First-principles data

When MgMnGe2O6 (#15) is calculated with r2SCAN+U, the calculated least direct gap is 2.13 eV. When (H3O)SbBr6·2H2O (P21/c) is calculated with r2SCAN+rVV10, the volume is 17.6 Å³ per atom. When the rubidium sodium cobalt bromide RbNaCoBr4 (#11) is calculated with r2SCAN+U+rVV10 shifted to the HSE06 gap, the refractive index at long wavelengths is 1.72, the electronic permittivity is 2.98, the refractive index at 589 nm is 1.76, the birefringence at long wavelengths is 0.012, the birefringence at 589 nm is 0.012 and the Abbe number is 31. We ran DFT (r2SCAN) on the Sc-Ni-Cu compound Sc2Ni2Cu (#71) and found that its absorption of a small sphere in water (400 to 700 nm) is 16 μm²/μm³ and its absorption of a small sphere in water (700 to 1350 nm) is 5.9 μm²/μm³.